Formula & Functional & Remark & Result \\
\hline
SiC(110) [F-43m]/KBr(110) interface & r2SCAN+rVV10 & - & work of separation per unit area 0.55 J/m2; shortest interatomic distance across the interface 2.46 Å; interfacial dipole shift 2.45 eV \\
Fm-3m ScS(100) on Pnnm InS(100) & r2SCAN+rVV10 & this method failed a lab check: work of separation & work of separation per unit area 0.91 J/m2 \\
Al(100)/Ag2ZnSiO4(010) interface & r2SCAN+rVV10 & this method failed a lab check: work of separation & work of separation per unit area 2.02 J/m2 \\
Bi(0001)/Mo2N(100) & r2SCAN+rVV10 & - & interface separation energy 1.20 J/m2; metal–substrate work of adhesion W_a (not exceeding 2σ_metal) 0.62 J/m2; equilibrium contact angle 0 °; interface spacing 2.51 Å \\
Nb2B3(010)/Ir2Si(001) interface & r2SCAN+rVV10 & - & work of separation per unit area 4.84 J/m2; shortest interatomic distance across the interface 2.26 Å; contact potential difference V_CPD -1.02 eV \\
Sr(001)/B-terminated ZrB2(0001) & r2SCAN+rVV10 & - & interface separation energy 3.16 J/m2; metal–substrate work of adhesion W_a (not exceeding 2σ_metal) 0.84 J/m2; equilibrium contact angle 0 °; interface spacing 2.18 Å \\
Au(111) on NaCl(110) (rock salt structure) & r2SCAN+rVV10 & this method failed a lab check: a work of adhesion's change between two substrates & interface separation energy 0.48 J/m2; metal–substrate work of adhesion W_a (not exceeding 2σ_metal) 0.48 J/m2; equilibrium contact angle 128 ° \\
CdP2(100)/In2S3(001) interface & r2SCAN+rVV10 & - & work of separation per unit area 0.54 J/m2; shortest interatomic distance across the interface 2.61 Å; interfacial dipole shift -0.40 eV \\
Cu(111) on In2O3(01−12) (corundum structure) & r2SCAN+rVV10 & this method failed a lab check: a work of adhesion's change between two substrates & interface separation energy 1.67 J/m2; metal–substrate work of adhesion W_a (not exceeding 2σ_metal) 1.67 J/m2; equilibrium contact angle 96 ° \\
CuBSe2(101)/GeSe(100) interface & r2SCAN+rVV10 & - & work of separation per unit area 0.54 J/m2; shortest interatomic distance across the interface 2.38 Å; interfacial dipole shift 0.38 eV \\
Cs(100)/InP(110) interface & r2SCAN+rVV10 & this method failed a lab check: work of separation & work of separation per unit area 0.87 J/m2 \\
NbC(100)/ferroelectric orthorhombic ZrO2(100) interface & r2SCAN+rVV10 & this method failed a lab check: work of separation & work of separation per unit area 1.83 J/m2 \\
ScS(100)/ZnGeO3(0001) interface & r2SCAN+rVV10 & this method failed a lab check: work of separation & work of separation per unit area 0.89 J/m2 \\
Imma Zn2SnO4(001) [spinel (100)] on Cmce Ba2PdF6(100) & r2SCAN+rVV10 & - & work of separation per unit area 1.33 J/m2; shortest interatomic distance across the interface 2.09 Å; interfacial dipole shift 1.62 eV \\
CuZn(110)/YVO4(110) & r2SCAN+rVV10 & this method failed a lab check: a work of adhesion's change between two substrates & interface separation energy 0.56 J/m2; metal–substrate work of adhesion W_a (not exceeding 2σ_metal) 0.56 J/m2; equilibrium contact angle 131 ° \\
CoPt(001)/SrRuO3(010) interface & r2SCAN+rVV10 & - & work of separation per unit area 4.05 J/m2; shortest interatomic distance across the interface 1.86 Å; contact potential difference V_CPD -0.39 eV \\
bilayer HfNI & r2SCAN+rVV10 & - & separation energy per unit area 0.298 J/m2; tangential stiffness 10.0 GPa/nm; gap between the layers' outermost nuclei 3.582 Å \\
Cu3Au(111)/Na2O(110) & r2SCAN+rVV10 & this method failed a lab check: a work of adhesion's change between two substrates & interface separation energy 1.12 J/m2; metal–substrate work of adhesion W_a (not exceeding 2σ_metal) 1.12 J/m2; equilibrium contact angle 108 ° \\
Ca3BiN(110)/K2Te(110) interface & r2SCAN+rVV10 & - & work of separation per unit area 0.49 J/m2; shortest interatomic distance across the interface 2.70 Å; interfacial dipole shift -0.29 eV \\
Li3Sb(110)/ScPdSb(110) interface & r2SCAN+rVV10 & - & work of separation per unit area 1.95 J/m2; shortest interatomic distance across the interface 2.63 Å; interfacial dipole shift -0.23 eV \\
InGaSb2(001) [zincblende (100)]/AlO2H(100) interface & r2SCAN+rVV10 & - & work of separation per unit area 0.40 J/m2; shortest interatomic distance across the interface 2.50 Å; interfacial dipole shift 0.11 eV \\
Fm-3m Ir(111) on Fd-3m ZrMo2(111) & r2SCAN+rVV10 & - & work of separation per unit area 6.08 J/m2; shortest interatomic distance across the interface 2.67 Å; contact potential difference V_CPD 0.91 eV \\
PdTe(10-10)/PtTe2(0001) interface & r2SCAN+rVV10 & - & work of separation per unit area 0.42 J/m2; shortest interatomic distance across the interface 3.12 Å; contact potential difference V_CPD 0.49 eV \\
CaTa4O11(11-22)/BaMg2As2(10-11) interface & r2SCAN+rVV10 & - & work of separation per unit area 0.88 J/m2; shortest interatomic distance across the interface 1.95 Å; interfacial dipole shift 0.93 eV \\